Zr2WSiO8 (space group R3m), +0.75% uniaxial strain parallel to [0001]; PBEsol (remark: doubtful: the average over energy may be far from the value at the Fermi level itself, and can even change the other way); N(E) within ~0.4 eV of EF: 0.345 states/eV per atom
Ni3Au4 (space group Cm), opposite spins on successive (010) layers; PBEsol (remark: doubtful: a label or description may not fit the structure that was computed); N(E) within ~0.4 eV of EF: 1.217 states/eV per atom; maximum atom-resolved spin moment: 0.442 μB; total energy relative to the FM-initialised calculation: 3.65 meV per Ni atom